DFT results

With HISS, we obtain for platinum substituting for hafnium (Pt<sub>Hf</sub>) in ordered Hf<sub>0.5</sub>Zr<sub>0.5</sub>O<sub>2</sub> in Pc, no. 7 (spin magnetic moments of 1 and 0 μB in charge states -1 and -2, respectively, metastable in charge state -2) a ΔQ in the one-dimensional configuration coordinate diagram (-1/-2) of 4.07 amu^½ Å and a max. atomic displacement, -1/-2 of 0.64 Å.
Calculations on the gas-phase reaction MoF6 + cyclo[NHSiH2NHSiH2] → Mo(NHSiH2NHSiH2F)F5 (second reactant: a molecular model of a silazane ring of two Si; surface modeled: silicon nitride) with transition-state theory with Eckart tunneling on ωB97M-V//ωB97X-D3(BJ) (remark: not checked against measurements; a structure keeps a stray imaginary mode; overstated, as the saddle lies below the reactants) yield a log10 of the per-collision reaction probability at 100 °C in the high-pressure limit of -3.6, a log10 of the per-collision reaction probability at 200 °C in the high-pressure limit of -4.1, a log10 of the per-collision reaction probability at 300 °C in the high-pressure limit of -4.4 and a log10 of the per-collision reaction probability at 400 °C in the high-pressure limit of -4.6.
With LAK on r2SCAN geometries, we obtain for an In atom (neighbours O at 2.06, 2.13, 2.13, 2.24 and 2.33 Å; nearest metal In at 3.22 Å; 2.09 Å from the defect) at an O vacancy (charge +1; the missing O was bonded to 2 In, 1 Ga and 1 Zn; nearest metals In at 1.8 Å, In at 2.1 Å, Ga at 2.1 Å, Zn at 2.7 Å and In at 3.1 Å) in a-InGaZnO<sub>4</sub> (remark: not checked against measurements; a learned potential made the glass; the isotropic part lacks core polarization) a ¹¹⁵In Fermi contact hyperfine coupling of 1152 MHz, an A<sub>min</sub>(¹¹⁵In) (hyperfine principal value of smallest magnitude) of 1109 MHz, a principal ¹¹⁵In hyperfine coupling constant of intermediate magnitude of 1111 MHz and a principal value of A(¹¹⁵In) with the largest magnitude of 1235 MHz.
With rev-vdW-DF2, we obtain for the CN adlayer on the Si-terminated ZrSi<sub>2</sub>(021) surface (c < a < b) (0.92 nm² surface supercell) (remark: the surface itself rearranges; lies above a mixture of thinner and denser layers in rev-vdW-DF2) an electron work function at a surface coverage of 7.6 nm⁻² of 5.98 eV, an average Bader charge per adsorbate at a coverage of 7.6 nm⁻² of -1.52 e, an electron work function at a surface coverage of 9.8 nm⁻² of 6.59 eV and an average Bader charge per adsorbate at a coverage of 9.8 nm⁻² of -1.71 e.
With r2SCAN molecular dynamics, we obtain for one impact of a neutral 25 eV He atom on bare W(100) (incident along the normal, on a line that passes 1.18 Å from W at the top and 1.37 Å from W 1.5 Å below the top, slab at 0 K, depths below the host's highest atom, negative above it) (remark: one trajectory, not a mean) a potential energy gained by the system at time 0.4 fs of 0.03 eV, a potential energy gained by the system at time 2.2 fs of 0.12 eV, a potential energy gained by the system at time 4.1 fs of 0.33 eV, a potential energy gained by the system at time 6 fs of 1.01 eV, a potential energy gained by the system at time 8 fs of 4.48 eV and a potential energy gained by the system at time 10.1 fs of 6.23 eV.
Calculations on TiCl<sub>4</sub> on the bare (11-20) face of 4H-SiC (intact molecule, surface coverage 0.93 nm^-2) with rev-vdW-DF2//r2SCAN+rVV10 (remark: the same calculation in r2SCAN+rVV10 missed its lab check) yield an E<sub>slab</sub>+ads − E<sub>slab</sub> − E<sub>ads</sub>,free of -2.77 eV.
Calculations on Au grown pseudomorphically on Os(0001) with r2SCAN+rVV10 (remark: this method missed its lab check on wetting) yield an incremental formation energy per atom of layer 1 vs. unstrained bulk metal (negative values indicate wetting) of -0.42 eV, a formation energy per atom of monolayer 2 relative to the unstrained bulk metal of -0.02 eV, a formation energy per atom of monolayer 3 relative to the unstrained bulk metal of 0.05 eV, a Δγ for the first monolayer, bulk-metal reference of -1.04 J/m2, a binding energy per atom of the first monolayer relative to free atoms (positive = bound) of 4.24 eV and an overlayer-to-subsurface energy difference per atom, E<sub>sub</sub> − E<sub>surf</sub>, for the first ML capped by one substrate layer of 1.84 eV.
Calculations on the gas-phase reaction TiCl3(NEt2) → TiCl3(NHEt) + C2H4 with CCSD(T)//PBE0-D3(BJ) (remark: not checked against measurements) yield a ΔH(298 K) of reaction of 89.1 kJ/mol.
Calculations on an O atom (neighbours Zn at 1.87 Å (which has 4 O), Zn at 1.91 Å (4 O), In at 2.03 Å (5 O); 3.4 Å from the defect) at an O vacancy holding one H (charge -1; as H on metal; the missing O was bonded to 2 In and 2 Zn; nearest metals Zn at 2.0 Å, In at 2.1 Å, In at 2.3 Å, Zn at 2.4 Å and Ga at 2.7 Å) in a-InGaZnO (In:Ga:Zn = 2:1:2) with HSE06 on r2SCAN geometries (remark: such values missed their lab check; a learned potential made the glass; it may ionize in a larger cell; metals trap two of the electrons, and in HSE06 such forms are almost never as stable as charge +1) yield a ¹⁷O NMR quadrupolar coupling parameter C_Q of 4.11 MHz and an EFG asymmetry parameter η of 0.60.
Calculations on the transition state of the gas-phase silylation Ir(acac)(CO)2 + SiHCl3 → Ir(SiCl3)(CO)2 + Hacac (singlet path, step 1 of 2; Hacac: acetylacetone (enol), acac: acetylacetonate) with ωB97X-D3(BJ) yield an Ir-O bond length (bond that breaks during the reaction) of 2.05 Å, a Mayer bond index of the Ir-O bond that the reaction cleaves of 0.85, a H-Si bond length (bond that breaks during the reaction) of 1.58 Å, a Mayer bond index of the H-Si bond that the reaction cleaves of 0.72, an Ir-Si internuclear distance for the bond formed in going from reactants to products of 2.49 Å and a MBO(Ir–Si) for the bond formed during the reaction of 0.52.
Calculations on a Si dangling bond (backed by three O) near the interface of SiO2 on Si(001) (model 2) (2.6 Å into the amorphous SiO2 from interface 1, total charge 0, reaction: Si• + HF → Si-F + H) with HSE06 (remark: one path at one site in one model; the released atom ends up bonded, not free; may include a change elsewhere in the stack; the reactants have a lower arrangement; not checked against measurements) yield a forward barrier height of 0.33 eV.
Calculations on an N atom (in C7H13N2Zr; bonded to 2 C and Zr; accepting an H bond from N) of the adsorbed product of the step N-Zr(C5H5)(NMe2)2* + NH3 → N-Zr(C5H5)(NH2)(NMe2)* + HNMe2 (earlier: ZrCp(NMe2)3 binds at N-H and loses NMe2 as HNMe2) on β-Si3N4(0001) with 6.0 NH2 and 6.0 NH per nm² (coverage 0.67 per nm²) with PBEsol ΔSCF on r2SCAN+rVV10 geometries (remark: not checked against measurements; the product may have lower forms) yield a N 1s binding energy shift with respect to N bound to 2 C and one Zr in gas-phase CpZr(NMe2)3 of -1.19 eV.
With r2SCAN, we obtain for an O atom (bonded to 1 In and 2 Ga at 1.82 to 2.20 Å) in a-InGaZnO (In:Ga:Zn = 2:2:1) (no defects, quench #1) (remark: such values missed their lab check; a learned potential made the glass) a ¹⁷O NMR quadrupolar coupling parameter C_Q of 5.58 MHz and an EFG asymmetry parameter η of 0.56.
With scalar-relativistic LDA, we obtain for the isolated neutral Fe–Xe diatomic system (pair energy minus the sum of the isolated-atom energies, lowest state found) (remark: not checked against measurements) an interatomic potential at 1.3 Å of 43.41 eV, an interatomic potential at 1.4 Å of 28.28 eV, an interatomic potential at 1.5 Å of 18.32 eV, an interatomic potential at 1.6 Å of 11.78 eV, an interatomic potential at 1.8 Å of 4.640 eV and an interatomic potential at 2 Å of 1.765 eV.
With r2SCAN, we obtain for orthorhombic antipolar ZrO<sub>2</sub> (space group No. 61, Pbca) containing tellurium on 6.25% of its cation sites (0 GPa, Zr<sub>30</sub>Te<sub>2</sub>O<sub>64</sub> quasirandom supercell, single configuration) (remark: not checked against measurements) a smallest of the three pseudocubic lattice parameters of 5.066 Å, a length of the middle pseudocubic axis of 5.119 Å and a largest pseudocubic lattice parameter of 5.285 Å.
Calculations on anatase TiO2 ((101) film at -2% biaxial strain, space group C2/m, the ideal anatase cell's axes) with r2SCAN+rVV10 (remark: this method missed its lab check; r2SCAN+rVV10 missed a lab check of how strain shifts anatase's soft mode) yield a wavenumber of the soft transverse optical phonon polarised along a of 214 cm⁻¹, a b-axis soft-mode frequency of 280 cm⁻¹, a soft-mode frequency along the c axis of 354 cm⁻¹, an a-axis soft-mode contribution normalized to the a-axis ionic dielectric constant of 0.85, a Δε<sub>soft</sub>/ε<sub>ion</sub> along b of 0.66 and a fraction of the c-axis ionic permittivity due to the soft mode of 0.94.